Calculated properties

| crystal | system | theory | remark | result |
|---|---|---|---|---|
| reaction Ir(C2H4)2(Cp)* → Ir(C2H4)2* + (Cp)* on Ir(211) precovered with 1.6 (Cp) per nm² | periodic surface cell of 1.82 square nanometres | r²SCAN+rVV10//rev-vdW-DF2 | the same calculation in rev-vdW-DF2 missed its lab check on clean surfaces' barriers; an adsorbate's ring lies on the surface, and has nearly left its metal; the barrier may be too high, as the path starts above the reactants' lowest state; the saddle has no imaginary mode on a rigid slab | energy barrier for the surface reaction from the adsorbed initial state 0.26 eV |
| reaction HfH(cyclo[CCHCHCHCH])(Cp)* → HfH(cyclo[CCHCHCHCH])* + (Cp)* on Hf/N-terminated HfN(100) | - | rev-vdW-DF2 | this method missed its lab check | energy barrier for the surface reaction from the adsorbed initial state 0.93 eV |
| the reaction AlCl* → Al* + Cl* on Al-terminated NiAl(100) | - | r²SCAN+rVV10//rev-vdW-DF2 | the same calculation in rev-vdW-DF2 missed its lab check | energy barrier for the surface reaction from the adsorbed initial state 0.57 eV; saddle-point energy with respect to the gaseous reactant -2.50 eV |
| the reaction Al(N(CH3)2)(MeCp)* → Al(N(CH3)2)* + (MeCp)* on Al-terminated D023-ZrAl3(110) | - | r²SCAN+rVV10//rev-vdW-DF2 | the same calculation in rev-vdW-DF2 missed its lab check | energy barrier for the surface reaction from the adsorbed initial state 0.70 eV |
| decomposition of Si3H8* to SiH3SiH2SiH2* + H* on Co/Si-terminated CoSi(100) preloaded with 1.9 (Cp)/nm² | periodic surface cell of 1.56 square nanometres | r²SCAN+rVV10//rev-vdW-DF2 | the same calculation in rev-vdW-DF2 missed its lab check on clean surfaces' barriers; an adsorbate has partly split; an adsorbed state may be short-lived; it may split as it lands; the slab's lower magnetic state isn't used | energy barrier for the surface reaction from the adsorbed initial state 0.38 eV |
| the reaction SiCl2CH2CHCH2* → CH2CHCH2* + SiCl2* on Co/Si-terminated CoSi2(110) | - | rev-vdW-DF2 | this method missed its lab check | energy barrier for the surface reaction from the adsorbed initial state 1.14 eV |
| reaction Mo((CH3)3CN)2(N(CH3)2)2* → Mo((CH3)3CN)2(N(CH3)2)* + N(CH3)2* on Mo(110) precovered with 9.1 CO per nm² | periodic surface cell of 1.75 square nanometres | rev-vdW-DF2 | this method missed its lab check on clean surfaces' barriers | energy barrier for the surface reaction from the adsorbed initial state 0.02 eV |
| reaction Al(CH3CH(CH2)CH3)2(dmap)* → Al(CH3CH(CH2)CH3)2* + dmap* on Al/Cu-terminated θ-CuAl2(101) | dmap: 1-dimethylamino-2-propoxide | optB88-vdW//rev-vdW-DF2 | the same calculation in rev-vdW-DF2 missed its lab check; the surface itself rearranges; DFT didn't follow the whole path | energy barrier for the surface reaction from the adsorbed initial state 1.13 eV; saddle-point energy with respect to the gaseous reactant -0.79 eV |
| the reaction N2O* → N2* + O* on Rh(111) precovered with 9.9 CO per nm² | 1.01 nm² cell | optB88-vdW//rev-vdW-DF2 | the same calculation in rev-vdW-DF2 missed its lab check on clean surfaces' barriers; the saddle is mainly another motion than the bond's breaking | energy barrier for the surface reaction from the adsorbed initial state 0.86 eV; reverse activation barrier from the separately adsorbed products 2.74 eV; saddle-point energy with respect to the gaseous reactant 0.27 eV; transition-state destabilisation relative to the clean surface, both energies referenced to the gas (positive = less stable) 0.74 eV |
| *RuO2 → *RuO + *O on the Al/Ru-terminated RuAl(110) facet | - | rev-vdW-DF2 | this method missed its lab check | energy barrier for the surface reaction from the adsorbed initial state 0.32 eV; saddle-point energy with respect to the gaseous reactant -4.96 eV |
| reaction HCOOH* → HCO* + OH* on Ru(10-15) precovered with 2.2 tmm per nm² | 1.35 nm² cell, tmm: trimethylenemethane | rev-vdW-DF2 | this method missed its lab check on clean surfaces' barriers; the layer rearranges into a lower form than its reference; an adsorbed state may be short-lived; the layer has a lower arrangement that the search missed; counts from the reactant's rearranged layer; the search may have missed a lower arrangement of the layer | energy barrier for the surface reaction from the adsorbed initial state 0.56 eV |
| WO2Cl2* dissociation into WOCl2* and O* on the Si-terminated (112) surface of tetragonal WSi2 with 8.0 preadsorbed Cl atoms per nm² | periodic surface cell of 1.24 square nanometres | RPBE//rev-vdW-DF2 | the surface itself rearranges; the layer rearranges into a higher form than its reference, and a lower one may exist; an adsorbed state may be short-lived; the layer has a lower arrangement that the search missed; may include a further rebuilding of the surface; the reactant is unbound in this method, so this means little | energy barrier for the surface reaction from the adsorbed initial state 0.68 eV |